TiPtO4 (Cmmm, No. 65) by SCAN+rVV10 → energy of formation -2.12 eV per atom
Sc2Ru6B (Fm-3m) by r2SCAN → energy of formation -0.27 eV per atom
chalcopyrite AgAlSe2 (I-42d) by r2SCAN → energy of formation -0.74 eV per atom
MgZnO2 (P3m1, No. 156) by PBEsol+D3(BJ) (remark: doubtful: it includes the strain energy of another functional's geometry) → energy of formation -2.08 eV per atom
Sn4PbMgSe6 (C2/m) by r2SCAN → energy of formation -0.61 eV per atom
BSe (R-3m, No. 166) by LDA → energy of formation -0.15 eV per atom
MoAu3Ni (C2/c, No. 15) by PBEsol → energy of formation 0.20 eV per atom
MnBSn (P2_1/m, No. 11) by HSE06 (remark: doubtful: the cells may be in different spin or electronic states, so their differences needn't come from the stated change) → energy of formation 0.88 eV per atom
CdNb2O6 (Pbcn) by r2SCAN → energy of formation -2.66 eV per atom
BaAg2O2 (I41/amd) by r2SCAN → energy of formation -1.32 eV per atom
CdNi5 (Cmmm, No. 65) by optPBE-vdW (remark: doubtful: it includes the strain energy of another functional's geometry) → energy of formation 0.11 eV per atom
K2NbVS4 (P-6m2, No. 187) by SevenNet-l3i5 (machine-learned potential) → energy of formation -1.06 eV per atom